crystal  symmetry  case  theory  remark  result
Sr2GaSbO6  I4/m  F on O's site, site 4e at 0 0 0.25  HSE06  -  (0/+) level relative to the valence band maximum 3.22 eV; donor ionization energy (0/+) 0.01 eV
calcium orthogermanate (Ca2GeO4)  #62  V(Ca), site 4a: 0 0 0  r²SCAN with HSE06 band edges  further charges may be stable  (+/2+) level relative to the valence band maximum 0.65 eV; (+/2+) level's depth below the conduction band minimum 4.81 eV; (2−/−) level relative to the valence band maximum 2.40 eV; (2−/−) level's depth below the conduction band minimum 3.06 eV